Computed values

| Formula | Space group | Case | Functional | Remark | Defect formation energy E^f for a mid-gap Fermi level [eV] |
|---|---|---|---|---|---|
| MgSO4 | Pnma | V on Mg's site, in the growth that favours it most | r2SCAN with HSE06 band edges | - | 0.91 |
| alpha-neodymium metaborate | - | C replacing O (C_O), site 8f at 0.1 0.31 0.99, in the growth that favours it most | r2SCAN with HSE06 band edges | further charges may be stable | 3.76 |
| orthorhombic Ba4MgN6Si2 | Fddd | antisite Mg on the Ba sublattice (Mg_Ba), site 16g at 0.12 0.12 0.29, in the growth that favours it most | r2SCAN with HSE06 band edges | further charges may be stable | 1.15 |
| alpha-zinc pyrovanadate | C2/c | antisite vanadium on the Zn sublattice, in the growth that favours it most | r2SCAN with HSE06 band edges | - | -0.45 |